Computed values

We ran DFT (PBE) on Ga4P3As [Amm2] and found that its mean electron mass is 0.09 m_e.
When InGaAl2P4 (indium gallium aluminum phosphide) [#111] (-1.2% uniaxial strain along [001]) is calculated with WC, the computed smallest direct gap is 1.545 eV.